{"formula": "amorphous HfO2 with 6.7 OH per nm², after replacing 3.3 OH per nm² by Br", "case": "reaction OH(surface) + HBr(g) → Br(surface) + H2O(g), 1.20 nm² cell", "xc": "HSE06//r2SCAN+rVV10", "remark": "not checked against measurements; a rebuilt layer, which a real surface needn't reach; one patch of a glass that a learned potential made", "mean reaction energy (from zero up to this coverage) [eV]": -0.43, "mean reaction energy (from 1.7 per nm² up to this coverage) [eV]": -0.27}
{"formula": "Cu(110) + 16.7 Cl/nm² (adsorbed on the bare surface)", "case": "reaction 1/2 Cl2(g) → Cl(surface), lateral cell area of 0.72 nm²", "xc": "RPBE//r2SCAN+rVV10", "remark": "r2SCAN+rVV10 missed its lab check; a rebuilt layer, which a real surface needn't reach", "mean reaction energy (from zero up to this coverage) [eV]": -1.12, "mean reaction energy (from 11.2 per nm² up to this coverage) [eV]": -0.99}